Calculated properties

Compound  Space group  Theory  Energy of formation [eV per atom]
Ag2 Ca4 Ir1 Rh3  Cm  r2SCAN+SOC  -0.3
B1 Cu6 Mg2  Fm-3m  PET-MAD-S 1.6 (machine-learned potential)  0.0
Al5 As5 Ga1 N1  P3m1  r²SCAN  -0.5
Au2 Be1 Si1 Te4  I-4  GGA-PBEsol  -0.1